CuSn3 [#194] / DFT-PBEsol / cell volume per atom 23.7 Å3/atom
PbAl2ZrO6 [R32] / DFT-r2SCAN / computed minimum vertical band gap 3.184 eV